Computed values

- (110)-oriented PdK2RbF5 surface [P4/mbm, #127], outermost layer half a plane of Rb2F2, subsurface K, from the bulk band edges: r2SCAN ionization potential (IP) 5.62 eV
- (001)-oriented Ba4MgC4N8F2 surface [P2_1/c, #14], outermost layer N (out of BaN2), subsurface C, BaN and MgF2, from the bulk band edges: r2SCAN ionization potential (IP) 5.02 eV
- Ag2CdSiTe4 [I-42m], (112) surface, ending in Te over Ag2CdSi, from the bulk band edges: r2SCAN+rVV10 ionization potential (IP) 5.83 eV
- (103)-oriented PtBa3S2 surface [Immm, #71], outermost layer PtBa3S2, subsurface PtBa3S2, from the bulk band edges: HSE06 ionization potential (IP) 4.47 eV
- C10H12FeN6O2PdS4 [P-1], (110) surface, ending in H over half a plane of H, C, H, HO, S and C, from the bulk band edges: r2SCAN+rVV10 ionization potential (IP) 4.40 eV
- AuV2S4 [Imm2], (031) surface, ending in V over S and Au, from the bulk band edges: r2SCAN ionization potential (IP) 5.36 eV
- YAM (yttrium aluminium monoclinic), (110) surface, outermost layer O (out of 3 O), subsurface Y, 2 O (out of 3 O) and O, from the bulk band edges: r2SCAN ionization potential (IP) 6.23 eV
- rhombohedral BaTiO3 [R3m], (11-20) surface, ending in half a plane of O over BaTiO, from the bulk band edges: HSE06 ionization potential (IP) 6.94 eV
- (100)-oriented ordered ZnTe0.2Se0.8 surface [I-4m2, #119], outermost layer Zn5TeSe4, subsurface Zn5TeSe4, from the bulk band edges: r2SCAN ionization potential (IP) 5.59 eV
- (100)-oriented Cu4Gd4Rb2S9 surface [C2/m, #12], outermost layer half a plane of S, subsurface Rb, from the bulk band edges: r2SCAN ionization potential (IP) 4.03 eV
- stannic sulfide (SnS2) [R-3m, #166], (0001) surface, outermost layer S, subsurface Sn, from the bulk band edges: r2SCAN+rVV10 ionization potential (IP) 6.96 eV [observed: SnS2 (P-3m1): ionisation energy = 6.54 eV]
- AgTiF6 [P-1], (001) surface, ending in half a plane of Ag over 2 F, from the bulk band edges: HSE06 ionization potential (IP) 10.71 eV
- (111)-oriented Heusler CrRu2Ge surface, outermost layer half a plane of Ru, subsurface Ge, from the bulk band edges: HSE06 ionization potential (IP) 4.00 eV
- CuCdGaS3 [Cm], (010) surface, ending in CuCdGaS3 over CuCdGaS3, from the bulk band edges: r2SCAN ionization potential (IP) 4.99 eV
- K6Co2O5 [P42/mnm], (111) surface, ending in K2O over K, from the bulk band edges: HSE06 ionization potential (IP) 2.42 eV
- SrNbVO6 [P3], (10-10) surface, ending in half a plane of SrO2 over V, from the bulk band edges: r2SCAN ionization potential (IP) 6.99 eV